DFT-LDA gives BeMg₃Hg₃S₇ in R3m (+0.5% (0001) biaxial strain) a harmonic average of the effective mass of holes over crystal directions of 0.305 m0, an E(ε) − E(0) of 0.287 meV per atom and a mean in-plane stress σ∥ (positive = tensile) of 0.458 GPa.
DFT-LDA gives Cs₂LiTiF₆ in Fm-3m (under an applied pressure of 3 GPa) a computed energy gap of 0.0 eV.